[rev-vdW-DF2] cyclo[CCHCH2CH2CHCHCH2CH] adsorbed on Pt(111) (remark: this method missed its lab check): formation energy w.r.t. CH4(g) + H2(g) = 6.62 eV
[LAK on r2SCAN geometries] amorphous InGaO_x (In/Ga = 1/2), O atom (bonded to 2 In and 1 Ga; 2.67 Å from the defect) at an O vacancy (charge +2; the missing O was bonded to 2 In and 2 Ga; nearest metals Ga at 2.3 Å, In at 2.4 Å, Ga at 2.4 Å, In at 2.4 Å and Ga at 3.3 Å) (remark: such values missed their lab check; a learned potential made the glass): ¹⁷O quadrupole coupling constant (C_Q) = 4.06 MHz
[r2SCAN with HSE06 band edges] wurtzite BeO (P63mc), Ta replacing Be (remark: spin-orbit coupling matters here, and is left out; less sure for a partly filled d or f shell; a charge may not be stable; an unsure finite-size correction; the host's gap may be too narrow): E_CBM - E(-3/-4) = 0.17 eV
[harmonic transition-state theory on optB88-vdW//rev-vdW-DF2] elementary step NH3* + F* ⟶ NH2* + HF* on F-precovered Mo(321) at 10.8 F per nm², cell cross-section 1.11 nm^2 (remark: the same calculation in rev-vdW-DF2 missed its lab check on clean surfaces' barriers; a lower minimum lies just before the saddle): log10 of the forward rate constant in s⁻¹ at 200 °C, per site at unit coverages = 2.8, log10 of the forward rate constant in s⁻¹ at 300 °C, per site at unit coverages = 4.5, log10 of the forward rate constant in s⁻¹ at 400 °C, per site at unit coverages = 5.7
[r2SCAN+rVV10] bare monoclinic HfO2(-111), ligand transfer O* + Htfac → O-H* + tfac* (tfac = trifluoroacetylacetonate), which hands tfac to a top Hf atom (originally bonded to 6 O), 1.31 nm² cell: zero-point correction to the adsorption energy before reaction = 0.01 eV, zero-point vibrational energy correction to the reaction energy, separated reactants to product = -0.01 eV
[r2SCAN+rVV10] diamond(100)-(2×1), with one H on each dimer atom, etch step (*C)2(*CH)CH + Cl(g) → (*C)2(*CH)C• + HCl(g) (Cl• taking H), 1.01 nm² cell (remark: the gas has taken charge in one state, which semilocal DFT tends to put too low; without the halogen atom's spin-orbit coupling): zero-point correction to the adsorption energy before reaction = -0.04 eV
[rev-vdW-DF2] CHC(ads) → C2(ads) + H(ads) on the Ir(100) surface (remark: not checked against measurements): reaction energy E_rxn, non-interacting separate adsorbates = 0.73 eV
[PBEsol on HSE06 geometries] wurtzite GaN (P63mc), Ca replacing Ga neighboring Mn replacing Ga, charge -1, spin 2, about Cs symmetry, nucleus: Ga with 4 N at 1.91 to 1.97 Å, 3.22 Å from the atom with the most spin, mean of 2 alike (remark: the isotropic part lacks core polarization): ⁶⁹Ga isotropic hyperfine coupling = 32.6 MHz, Ga-69 dipolar hyperfine constant A_dip (A∥ = A_iso + 2A_dip) = 1.97 MHz